First-principles data

amorphous Ta48Al27Hf25 oxide by r2SCAN+rVV10 (remark: a learned potential made the glass; this method failed its lab check; its conductivities tend to be low) → 100 K thermal conductivity by the Allen-Feldman (AF) method 0.348 W/(m·K), 150 K thermal conductivity by the Allen-Feldman (AF) method 0.483 W/(m·K), 200 K thermal conductivity by the Allen-Feldman (AF) method 0.586 W/(m·K), 250 K thermal conductivity by the Allen-Feldman (AF) method 0.665 W/(m·K), 400 K thermal conductivity by the Allen-Feldman (AF) method 0.803 W/(m·K), 500 K thermal conductivity by the Allen-Feldman (AF) method 0.849 W/(m·K)
Te-Si-Ge glass (30 at.% Si and 12 at.% Ge, balance Te) by r2SCAN+rVV10 (remark: a learned potential made the glass; this method failed its lab check; its conductivities tend to be low) → 600 K thermal conductivity by the Allen-Feldman (AF) method 0.129 W/(m·K)
aluminum silicon oxide glass (Al0.81Si0.19O1.595) by r2SCAN+rVV10 (remark: a learned potential made the glass; this method failed its lab check; its conductivities tend to be low) → 600 K thermal conductivity by the Allen-Feldman (AF) method 1.65 W/(m·K)
a-Al$_{0.3}$Mg$_{0.28}$Si$_{0.27}$Zr$_{0.15}$O$_{x}$N$_{y}$ (N/(N+O) = 0.5) by r2SCAN+rVV10 (remark: a learned potential made the glass; this method failed its lab check; its conductivities tend to be low) → 600 K thermal conductivity by the Allen-Feldman (AF) method 1.37 W/(m·K)
silicon calcium oxide glass (Ca/(Si+Ca) = 0.38) by r2SCAN+rVV10 (remark: a learned potential made the glass; this method failed its lab check; its conductivities tend to be low) → 600 K thermal conductivity by the Allen-Feldman (AF) method 0.943 W/(m·K)
amorphous La37Hf34Al29 oxide by r2SCAN+rVV10 (remark: a learned potential made the glass; this method failed its lab check; its conductivities tend to be low) → 100 K thermal conductivity by the Allen-Feldman (AF) method 0.376 W/(m·K), 150 K thermal conductivity by the Allen-Feldman (AF) method 0.515 W/(m·K), 200 K thermal conductivity by the Allen-Feldman (AF) method 0.618 W/(m·K), 250 K thermal conductivity by the Allen-Feldman (AF) method 0.691 W/(m·K), 400 K thermal conductivity by the Allen-Feldman (AF) method 0.808 W/(m·K), 500 K thermal conductivity by the Allen-Feldman (AF) method 0.844 W/(m·K)
AsTe glass (atomic ratio As:Te = 10:90) by r2SCAN+rVV10 (remark: a learned potential made the glass; this method failed its lab check; its conductivities tend to be low) → 100 K thermal conductivity by the Allen-Feldman (AF) method 0.133 W/(m·K), 150 K thermal conductivity by the Allen-Feldman (AF) method 0.137 W/(m·K), 200 K thermal conductivity by the Allen-Feldman (AF) method 0.139 W/(m·K), 250 K thermal conductivity by the Allen-Feldman (AF) method 0.139 W/(m·K), 400 K thermal conductivity by the Allen-Feldman (AF) method 0.140 W/(m·K), 500 K thermal conductivity by the Allen-Feldman (AF) method 0.140 W/(m·K)
amorphous Si50Na35Li15 oxide by r2SCAN+rVV10 (remark: a learned potential made the glass; this method failed its lab check; its conductivities tend to be low) → 600 K thermal conductivity by the Allen-Feldman (AF) method 0.906 W/(m·K)
IGZO glass (Zn:Ga:In = 38:35:27) by r2SCAN+rVV10 (remark: a learned potential made the glass; this method failed its lab check; its conductivities tend to be low) → 100 K thermal conductivity by the Allen-Feldman (AF) method 0.452 W/(m·K), 150 K thermal conductivity by the Allen-Feldman (AF) method 0.584 W/(m·K), 200 K thermal conductivity by the Allen-Feldman (AF) method 0.672 W/(m·K), 250 K thermal conductivity by the Allen-Feldman (AF) method 0.731 W/(m·K), 400 K thermal conductivity by the Allen-Feldman (AF) method 0.822 W/(m·K), 500 K thermal conductivity by the Allen-Feldman (AF) method 0.848 W/(m·K)
amorphous In50Sn29Al21 oxide by r2SCAN+rVV10 (remark: a learned potential made the glass; this method failed its lab check; its conductivities tend to be low) → 600 K thermal conductivity by the Allen-Feldman (AF) method 0.916 W/(m·K)
Te-Ge-Se glass (34 at.% Ge and 26 at.% Se, balance Te) by r2SCAN+rVV10 (remark: a learned potential made the glass; this method failed its lab check; its conductivities tend to be low) → 100 K thermal conductivity by the Allen-Feldman (AF) method 0.125 W/(m·K), 150 K thermal conductivity by the Allen-Feldman (AF) method 0.131 W/(m·K), 200 K thermal conductivity by the Allen-Feldman (AF) method 0.133 W/(m·K), 250 K thermal conductivity by the Allen-Feldman (AF) method 0.134 W/(m·K), 400 K thermal conductivity by the Allen-Feldman (AF) method 0.136 W/(m·K), 500 K thermal conductivity by the Allen-Feldman (AF) method 0.136 W/(m·K)
Se-Sb-S glass (38 at.% Sb and 5 at.% S, balance Se) by r2SCAN+rVV10 (remark: a learned potential made the glass; this method failed its lab check; its conductivities tend to be low) → 600 K thermal conductivity by the Allen-Feldman (AF) method 0.182 W/(m·K)
titanium tantalum germanium niobium oxide glass (Ta/(Ti+Ta+Ge+Nb) = 0.25, Ge/(Ti+Ta+Ge+Nb) = 0.2, Nb/(Ti+Ta+Ge+Nb) = 0.07) by r2SCAN+rVV10 (remark: a learned potential made the glass; this method failed its lab check; its conductivities tend to be low) → 600 K thermal conductivity by the Allen-Feldman (AF) method 0.997 W/(m·K)
Se-Te-Ge glass (18 at.% Te and 15 at.% Ge, balance Se) by r2SCAN+rVV10 (remark: a learned potential made the glass; this method failed its lab check; its conductivities tend to be low) → 100 K thermal conductivity by the Allen-Feldman (AF) method 0.117 W/(m·K), 150 K thermal conductivity by the Allen-Feldman (AF) method 0.122 W/(m·K), 200 K thermal conductivity by the Allen-Feldman (AF) method 0.124 W/(m·K), 250 K thermal conductivity by the Allen-Feldman (AF) method 0.125 W/(m·K), 400 K thermal conductivity by the Allen-Feldman (AF) method 0.126 W/(m·K), 500 K thermal conductivity by the Allen-Feldman (AF) method 0.127 W/(m·K)
silicon phosphorus magnesium oxide glass (P/(Si+P+Mg) = 0.16, Mg/(Si+P+Mg) = 0.14) by r2SCAN+rVV10 (remark: a learned potential made the glass; this method failed its lab check; its conductivities tend to be low) → 600 K thermal conductivity by the Allen-Feldman (AF) method 1.08 W/(m·K)
lanthanum aluminum strontium oxide glass (Al/(La+Al+Sr) = 0.29, Sr/(La+Al+Sr) = 0.18) by r2SCAN+rVV10 (remark: a learned potential made the glass; this method failed its lab check; its conductivities tend to be low) → 600 K thermal conductivity by the Allen-Feldman (AF) method 0.785 W/(m·K)